Computed values

At the diffusion Monte Carlo on cohesion (with LDA's fixed nodes, against r2SCAN) level, chalcopyrite MgSiP2 shows a cohesive energy correction ΔE_coh from diffusion quantum Monte Carlo of -0.04 eV atom⁻¹.

At the diffusion Monte Carlo on cohesion (with LDA's fixed nodes, against r2SCAN+rVV10) level, orthorhombic TeO2 (Fdd2, no. 43) shows a cohesive energy correction ΔE_coh from diffusion quantum Monte Carlo of -0.36 eV atom⁻¹.

At the diffusion Monte Carlo on cohesion (with LDA's fixed nodes, against r2SCAN+rVV10) level, monoclinic LaBr2Cl (P2_1/m, no. 11) shows a cohesive energy correction ΔE_coh from diffusion quantum Monte Carlo of 0.07 eV atom⁻¹.

According to diffusion Monte Carlo on cohesion (with LDA's fixed nodes, against r2SCAN), Na2MgI4 (Pnma) has a cohesive energy correction ΔE_coh from diffusion quantum Monte Carlo of 0.09 eV atom⁻¹.

According to diffusion Monte Carlo on cohesion (with LDA's fixed nodes, against r2SCAN), orthorhombic BeSiN2 (Pmc2_1, no. 26) has a cohesive energy correction ΔE_coh from diffusion quantum Monte Carlo of -0.04 eV atom⁻¹.

At the diffusion Monte Carlo on cohesion (with LDA's fixed nodes, against r2SCAN+rVV10) level, orthorhombic S2Br2 (Aea2, no. 41) shows a cohesive energy correction ΔE_coh from diffusion quantum Monte Carlo of -0.17 eV atom⁻¹.

At the diffusion Monte Carlo on cohesion (with LDA's fixed nodes, against r2SCAN) level, RbScO2 (P63/mmc) shows a cohesive energy correction ΔE_coh from diffusion quantum Monte Carlo of 0.02 eV atom⁻¹.

According to diffusion Monte Carlo on cohesion (with LDA's fixed nodes, against r2SCAN), orthorhombic CaSrSi (Pnma, no. 62) has a cohesive energy correction ΔE_coh from diffusion quantum Monte Carlo of -0.17 eV atom⁻¹.